{"formula": "MoW2Te6", "sg": "P-6m2, No. 187", "xc": "rev-vdW-DF2", "formation energy from the elements [eV atom⁻¹]": -0.11}
{"formula": "Sn2Ta2NiCo6", "sg": "P3m1, No. 156", "xc": "HSE06", "theoretical E_gap [eV]": 0.00}
{"formula": "Co2Sn3", "sg": "P-4c2", "case": "+2% biaxial strain in the (001) plane", "xc": "PBEsol", "electronic DOS in a window of about ±0.4 eV centered on the Fermi energy [states/eV per atom]": 0.728, "spin polarization around the Fermi energy [%]": -11.81, "largest atomic spin magnetic moment [μ_B]": 0.577, "average of the two in-plane principal stresses (tension taken as positive) [GPa]": 4.055}
{"formula": "MgBa2As2", "sg": "Cmc21, No. 36", "xc": "PBEsol", "electron effective mass m* [m_0]": 0.40}
{"formula": "In2Sc2YN5", "sg": "R3m, No. 160", "case": "+1.5% [0001] uniaxial strain", "xc": "PBEsol", "electron effective mass m* [m_0]": 0.34}
{"formula": "Y3O4Br", "sg": "P4/mmm, No. 123", "xc": "MACE-MPA-0 (machine-learned potential)", "formation energy from the elements [eV atom⁻¹]": -3.34}
{"formula": "InP3N4", "sg": "Cm, No. 8", "xc": "PBEsol", "mean bond length between the P site and its 3 nearest neighbours [Å]": 1.706}
{"formula": "yttrium monobismuthide (YBi)", "sg": "Pm-3m, No. 221", "xc": "LDA", "electronic DOS in a window of about ±0.2 eV centered on the Fermi energy [states/eV per atom]": 1.082}
{"formula": "Ni5CuIn4", "sg": "P4/mmm", "xc": "r²SCAN", "density [g/cm3]": 9.486, "average nearest-neighbour interatomic distance [Å]": 2.626, "cell parameter a [Å]": 3.083, "unit-cell parameter c [Å]": 15.03, "average first-shell bond length around the In site [Å]": 2.783}
{"formula": "WMgCd2O6", "sg": "P21/c, No. 14", "xc": "DD-RSH-CAM", "theoretical E_gap [eV]": 4.72}
{"formula": "CrLi3O8", "sg": "I-42m, No. 121", "xc": "vdW-DF2", "net spin moment [μB/atom]": 0.08}
{"formula": "Zn4Sr3Si2", "sg": "C2/m, No. 12", "case": "P = 6 GPa", "xc": "PBEsol+D3(BJ)", "electronic DOS in a window of about ±0.2 eV centered on the Fermi energy [states/eV per atom]": 0.413}